Formula	Case	Functional	Remark	Critical recoil energy for the Hf to be ejected as HfBr3(OH) [eV]
amorphous HfO2 loaded with 7.5 nm⁻² HBr, starting from the bare surface	recoil ejection of HfBr3 from the surface, outward-normal kick to the whole HfBr3 group, 2 Hf-Br and 1 Hf-O bonds to the surface, Hf 1.29 Å below the highest atom, 1.19 nm² cell, 0 K	r2SCAN molecular dynamics	not checked against measurements; may be off, as the trajectory didn't conserve energy well; a learned potential made the glass; the threshold for a recoil of one of its atoms alone could be quite different	3.43